DFT results

Compound, Symmetry, System, Method, Remark, Result
TiNb2HfO8, "C2, monoclinic", "neutral O monovacancy (next to 2 Nb and 1 Ti), 36-atom simulation cell", GGA-PBEsol, doubtful, net spin moment of the cell 1.04 μB
BeO, F-43m, "(110) surface, 8.1 Å film", LAK, doubtful: it includes the strain energy of another functional's geometry, surface energy 1.60 J/m2
Co2AlGa3, Pn-3m, -, r2SCAN meta-GGA, -, formation energy -0.13 eV/atom
CuBaAs, "I4_1md, tetragonal", -, GGA-PBEsol, doubtful: the gap is so narrow that the bands may be crossed or inverted, calculated smallest direct gap 0.154 eV
ZnHgO2 (1 1 0) surface, "I-42d, tetragonal", slab thickness = 7.0 Å, vdW-DF3-opt1, -, calculated band gap 1.20 eV
AuCoBaP, "P4/nmm, tetragonal", -, HSE06 hybrid DFT, -, magnetic moment 0.23 μB/atom
Ru5Mo, "P-6m2, hexagonal", -, r2SCAN meta-GGA, "doubtful: differences from other cells or methods may come from unequal k-meshes, smearings or other settings", lattice constant a 2.719 Å; lattice constant c 25.95 Å
Co21Mn2B6, "Fm-3m, cubic", "Cu substitutional on Co (3-fold site), site fraction 1/21", r2SCAN+rVV10, -, density of states within about 0.4 eV of the Fermi level 0.851 states/eV per atom; spin polarisation near the Fermi level -52.99 %; net spin moment of the cell 36.13 μB; largest spin moment on one atom 3.646 μB